1. Zn(N(CH3)2) dissociation to Zn + N(CH3)2 (all species adsorbed on Mo(110)): rev-vdW-DF2 (remark: this method missed its lab check; the saddle has no imaginary mode on a rigid slab; the barrier may be too low, as DFT didn't follow the whole path) activation barrier from the adsorbed reactant 0.04 eV